{"formula": "tetragonal Pd2GaSi", "sg": "P4/mmm", "xc": "PET-OMat-S (machine-learned potential)", "mean atomic volume [Å³ per atom]": 14.8}
{"formula": "trigonal PbGe2Si5", "sg": "P3m1", "xc": "vdW-DF-cx", "mean atomic volume [Å³ per atom]": 23.0}
{"formula": "monoclinic FeNi2Te4", "sg": "C2/m", "case": "biaxially strained by +3% in the (001) plane", "xc": "r²SCAN", "mean atomic volume [Å³ per atom]": 20.7}
{"formula": "orthorhombic Al4NAs3", "sg": "Amm2", "case": "biaxially strained by +1% in the (010) plane", "xc": "GGA-PBEsol", "mean atomic volume [Å³ per atom]": 19.3}
{"formula": "rhombohedral KAlSbH", "sg": "R3m", "xc": "r²SCAN", "mean atomic volume [Å³ per atom]": 26.1}
{"formula": "tetragonal Ta5Mo", "sg": "P4/mmm", "xc": "HSE", "mean atomic volume [Å³ per atom]": 17.6}
{"formula": "monoclinic PtAl7", "sg": "P2/m", "xc": "MACE-MPA-0 (machine-learned potential)", "mean atomic volume [Å³ per atom]": 15.8}
{"formula": "orthorhombic FeCl4", "sg": "Cmmm", "xc": "DFT-LDA", "mean atomic volume [Å³ per atom]": 18.5}